transition-state theory on ωB97M-V//r²SCAN+rVV10 with a CCSD(T) cluster correction run on Si(001)-(2×1):H surface, apart from the reacting sites, reaction SiH2CH3* + H* → SiH2* + CH4(g) (elimination from an adsorbed fragment; the group's CH3 leaves with the other site's H) at the two atoms of one dimer (Ge-SiH2CH3 and Ge-H), 2.36 nm² supercell (remark: not checked against measurements) finished: log10 of the rate constant of crossing the barrier in s⁻¹ (400 °C) = -7.7, log10 of the rate constant of crossing the barrier in s⁻¹ (600 °C) = -3.0, log10 of the rate constant of crossing the barrier in s⁻¹ (800 °C) = 0.0, log10 of the rate constant of crossing the barrier in s⁻¹ (1000 °C) = 2.0
transition-state theory on r²SCAN+rVV10 run on Si(111) whose top-layer Si atoms each carry one H, etch step (*Si)3SiH + H2O(g) + H2O(g) → (*Si)3Si(OH) + H2(g) + H2O(g) (H2O replacing H, with a second H2O as the proton's relay), 1.15 nm² supercell (remark: this method missed its lab check on barriers) finished: log10 of the rate constant of crossing the barrier in s⁻¹ (from the adsorbed state, 25 °C) = -6.8, log10 of the rate constant of crossing the barrier in s⁻¹ (from the adsorbed state, 250 °C) = 0.3, log10 of the rate constant of crossing the barrier in s⁻¹ (from the adsorbed state, 600 °C) = 3.9
transition-state theory on RPBE//r²SCAN+rVV10 run on hydroxylated α-cristobalite SiO₂(101) with 4.9 single silanols per nm², reaction O-AlMe2* + N2H4 → O-AlMe(NHNH2)* + CH4 (co-reactant's ligand exchange; following O-H* + AlMe3 → O-AlMe2* + CH4; the grafted Al is bonded to one O and one OH of the surface), 1.63 nm² supercell (remark: r2SCAN+rVV10 missed its lab check on barriers) finished: log10 of the rate constant of crossing the barrier in s⁻¹ (from the adsorbed state, 100 °C) = -1.2, log10 of the rate constant of crossing the barrier in s⁻¹ (from the adsorbed state, 200 °C) = 1.5, log10 of the rate constant of crossing the barrier in s⁻¹ (from the adsorbed state, 300 °C) = 3.3, log10 of the rate constant of crossing the barrier in s⁻¹ (from the adsorbed state, 400 °C) = 4.6